Calculated properties

## Ti6CN2 in P42/mnm, #136, As_N, 1 in every 8 substituted
HSE12s results
near-Fermi-level density of states (DOS, window half-width ≈ 0.4 eV): 0.392 states/eV per atom

## Cu2ZnSiS2Te2 in C2, #5, Sb_Te, 1 in every 8 substituted
r²SCAN results
computed maximum gap around the Fermi energy: 0.868 eV
computed highest occupied to lowest unoccupied eigenvalue gap: 0.000 eV

## Hf2TeSH2Br2 in Pm, #6
PET-OMat-S+D3(BJ) (machine-learned potential) results
V/N: 19.0 Å³ per atom

## Sn3As2Se6 in P-3, #147, neutral As_Sn (8-fold site), 33-atom supercell
PBEsol results
near-Fermi-level density of states (DOS, window half-width ≈ 0.4 eV): 0.265 states/eV per atom

## Ta5Nb2 in I4/mmm, (001) surface, 11.5 Å film
PBEsol results
surface energy σ: 2.61 J m⁻²

## Rb2NaCrF6 in Fm-3m
r2SCAN+rVV10 results
largest on-site spin moment: 2.548 μ_B

## PtAuAg2 in Pmm2, #25, Ni_Ag (next to 6 Ag, 4 Au and 2 Pt), 1 in every 16 substituted
r²SCAN results
a: 2.815 angstrom
unit-cell parameter b: 4.106 angstrom
c-axis lattice parameter: 5.715 angstrom
mean dopant-site bond length (CN = 12): 2.814 angstrom
ΔV/V (per-atom volumes): -1.131 %

## Al7P2As5 in Imm2, #44, neutral v_P, 28-atom supercell
HSE06 results
average outward relaxation of the first-neighbor shell around the defect: -0.158 angstrom
largest displacement of a host atom: 0.484 angstrom

## Pb3TiSn2O9 in P3m1, #156
r²SCAN results
a: 5.722 angstrom
c-axis lattice parameter: 7.061 angstrom

## Pt4Ag5 in I4/mmm, #139, Cu_Pt, 1 in every 12 substituted
r²SCAN results
remark: doubtful
substitutional energy: -0.18 eV

## Cs2SiF2Br2Cl2 in Fmmm, #69
r²SCAN results
V/N: 30.0 Å³ per atom

## Co4CdSi3 in R3, #146
PBEsol results
a: 6.304 angstrom
c-axis lattice parameter: 8.197 angstrom
volumetric mass density: 7.636 g/cc
mean nearest-neighbor separation: 2.314 angstrom
mean interatomic distance between cadmium and its 13 nearest neighbouring atoms: 2.653 angstrom